DFT results

bare Ru(0001) slab, reaction HfCl4 → HfCl3* + Cl* at a full inhibitor layer of butanoic acid (bound by nPrCOOH → C4H7O2* + ½ H2; 6.3 per nm²), 1.57 nm² supercell by r2SCAN+rVV10 (remark: not checked against measurements; from a constrained structure, not a true saddle; the inhibitors move aside, over an unknown barrier) -> transition-state energy relative to the separated reactants 2.57 eV, E_TS − E_IS, with the adsorbed state as initial state (IS) 2.92 eV, ΔE_TS, inhibited minus uninhibited surface, each at its best site 5.39 eV
amorphous Si3N4 with surface densities of 4.3 NH2 and 4.3 NH per nm², reaction N-H* + MoCl5 → N-MoCl4* + HCl at a full inhibitor layer of HCOOH (bound by HCOOH + NH2* → CHO2* + NH3; 4.3 per nm²), 1.16 nm² supercell by HSE06-D3(BJ)//r2SCAN+rVV10 (remark: not checked against measurements; its edge-sharing tetrahedra may be unusually reactive; one patch of a glass that a learned potential made; the slab has a lower form) -> transition-state energy relative to the separated reactants -0.02 eV, E_TS − E_IS, with the adsorbed state as initial state (IS) 1.14 eV, ΔE_TS, inhibited minus uninhibited surface, each at its best site 1.25 eV, reaction energy from the separated reactants to the adsorbed products -1.36 eV, ΔE_rxn (separated reactants → separated products) -0.99 eV
bare W(110) slab, reaction AlMe2(OiPr) → AlMe(OiPr)* + Me* (AlMe2(OiPr) = isopropoxodimethylaluminium) at a full inhibitor layer of acetylacetone (enol) (bound by Hacac → C5H7O2* + ½ H2; 2.7 per nm²), 1.48 nm² supercell by optB88-vdW//r2SCAN+rVV10 (remark: not checked against measurements; from a constrained structure, not a true saddle) -> transition-state energy relative to the separated reactants 0.52 eV, E_TS − E_IS, with the adsorbed state as initial state (IS) 1.22 eV, ΔE_TS, inhibited minus uninhibited surface, each at its best site 3.06 eV
amorphous SiO2 with 4.1 OH/nm², reaction O-[C3H9Si]* + HfCp(NMe2)3 → O-Hf(C5H5)(NMe2)2* + [C3H9Si]NMe2 (HfCp(NMe2)3 = (cyclopentadienyl)tris(dimethylamido)hafnium) at a full inhibitor layer of (dimethylamino)trimethylsilane (bound by SiMe3(NMe2) + H* → SiC3H9* + C2H7N; 2.8 per nm²), 1.45 nm² supercell by HSE06-D3(BJ)//r2SCAN+rVV10 (remark: not checked against measurements; an unconfirmed saddle; one patch of a glass that a learned potential made; the slab has a lower form) -> transition-state energy relative to the separated reactants 2.10 eV, E_TS − E_IS, with the adsorbed state as initial state (IS) 2.78 eV